formula	symmetry	case	functional	remark	result
layered hexagonal AlN	P63/mmc	neutral N interstitial, 48-atom cell	revPBE	-	net spin magnetisation per cell 1 μ_B; maximum spin magnetic moment on a single atom 0.306 μ_B
ordered GaTe0.5Se0.5	P3m1, trigonal	Ge substituting for Ga (Ge(Ga)) (site 4 of 4), 1 in every 16 substituted	PBE+D3(BJ)	doubtful: the moment doesn't fit the electron count, so bands are partly filled on this k-mesh	net spin magnetisation per cell 0.667 μ_B; maximum spin magnetic moment on a single atom 0.061 μ_B
Mg3MnZn2O6	P3m1, trigonal	neutral vacant Mg site (Va(Mg)) (site 1 of 3), 36-site supercell	HSE03	not the ground state	net spin magnetisation per cell 13 μ_B; maximum spin magnetic moment on a single atom 3.652 μ_B
Sn3Ge2SiN8	Pm	V substituting for Sn (site 1 of 3), 11.1% V	DFT-PBEsol	doubtful: the moment doesn't fit the electron count, so bands are partly filled on this k-mesh	net spin magnetisation per cell 0.888 μ_B; maximum spin magnetic moment on a single atom 0.746 μ_B
ordered AlSe0.75S0.25	P3m1, trigonal	Cd substituting for Al (Cd(Al)) (site 2 of 4), 1 in every 16 substituted	PBE+D3	doubtful: the moment doesn't fit the electron count, so bands are partly filled on this k-mesh	net spin magnetisation per cell 0.556 μ_B; maximum spin magnetic moment on a single atom 0.027 μ_B
LiAg3I4	P-43m	Zn substituting for Li, 1 in 4	HSE03	doubtful	net spin magnetisation per cell 1 μ_B
ordered PbZr0.5Ti0.5O3	Pmm2, orthorhombic	N substituting for O (N(O)) (next to 2 Zr), 8.33% N substitution	DFT-PBE	-	net spin magnetisation per cell 0.926 μ_B
HfCoNiSi2	C2/m, monoclinic	Zn substituting for Co (Zn(Co)), 1 in every 6 substituted	DFT-PBEsol	doubtful	net spin magnetisation per cell 0.761 μ_B
ordered In1.5Al0.5O3	R3, rhombohedral	neutral vacant In site (Va(In)) (site 2 of 3), 40-site supercell	DFT (LDA)	-	net spin magnetisation per cell 2.999 μ_B; maximum spin magnetic moment on a single atom 0.361 μ_B
Zr3Si3N8	R3, rhombohedral	neutral interstitial F atom (F(i)), 28-site supercell	RPBE	-	net spin magnetisation per cell 1 μ_B; maximum spin magnetic moment on a single atom 0.367 μ_B
MgZn2O3	P2/m, monoclinic	neutral vacant Zn site (Va(Zn)) (site 3 of 3), 48-site supercell	DFT-PBE	doubtful: the moment doesn't fit the electron count, so bands are partly filled on this k-mesh	net spin magnetisation per cell 0.971 μ_B; maximum spin magnetic moment on a single atom 0.051 μ_B
ZnPb3O4	P4mm, tetragonal	In substituting for Pb (In(Pb)) (site 3 of 3), 16.7% In substitution	revPBE+D3(BJ)	-	net spin magnetisation per cell 1 μ_B; maximum spin magnetic moment on a single atom 0.093 μ_B
galena (lead sulphide)	Fm-3m, cubic	neutral antisite Pb on the S sublattice (Pb(S)), 54-site supercell	DFT (LDA)	doubtful: the moment doesn't fit the electron count, so bands are partly filled on this k-mesh	net spin magnetisation per cell 0.977 μ_B; maximum spin magnetic moment on a single atom 0.485 μ_B
LaYO3	P1	neutral H interstitial, 30-atom cell	DFT-PBE	-	net spin magnetisation per cell 1 μ_B; maximum spin magnetic moment on a single atom 0.077 μ_B
TiSnS4	P-3m1, trigonal	Sb substituting for Ti (Sb(Ti)), 1 in every 4 substituted	DFT-PBE	doubtful	net spin magnetisation per cell 0.000 μ_B; maximum spin magnetic moment on a single atom 0.000 μ_B
ordered In0.4Ga0.6As	P1, triclinic	neutral As self-interstitial (As(i)), 30-site supercell	DFT-PBEsol	doubtful: the moment doesn't fit the electron count, so bands are partly filled on this k-mesh	net spin magnetisation per cell 0.779 μ_B; maximum spin magnetic moment on a single atom 0.188 μ_B
GaAlO3	R32	Zn substituting for Al, 12.5% Zn	DFT-PBEsol	-	net spin magnetisation per cell 0.999 μ_B; maximum spin magnetic moment on a single atom 0.111 μ_B
tantalum(V) oxide	Cmmm, orthorhombic	W substituting for Ta (W(Ta)), 25% W substitution	DFT-PBE	doubtful	net spin magnetisation per cell 0.280 μ_B; maximum spin magnetic moment on a single atom 0.081 μ_B
K2MnS2	Ibam, orthorhombic	As substituting for S (As(S)), 25% As substitution	revPBE	not the ground state	net spin magnetisation per cell 9 μ_B; maximum spin magnetic moment on a single atom 3.909 μ_B
3C-SiC	F-43m	P substituting for Si, 1 in 27	DFT-PBEsol	doubtful	net spin magnetisation per cell 0.148 μ_B; maximum spin magnetic moment on a single atom 0.001 μ_B
4H-lead diiodide	P63mc, hexagonal	In substituting for Pb (In(Pb)), 1 in every 8 substituted	PBE+D3(BJ)	doubtful: the moment doesn't fit the electron count, so bands are partly filled on this k-mesh	net spin magnetisation per cell 0.778 μ_B; maximum spin magnetic moment on a single atom 0.230 μ_B
scandium orthoaluminate	R32, rhombohedral	neutral vacant Al site (Va(Al)), 40-site supercell	r2SCAN+rVV10	-	net spin magnetisation per cell 3 μ_B; maximum spin magnetic moment on a single atom 0.589 μ_B
Al2PAs	Pm	Se substituting for As (site 2 of 3), 1 in 6	DFT-PBE	doubtful	net spin magnetisation per cell 0.111 μ_B; maximum spin magnetic moment on a single atom 0.002 μ_B
K4BePAs	R3m	neutral P-on-Be antisite, 28-atom cell	DFT-PBE	doubtful	net spin magnetisation per cell 1 μ_B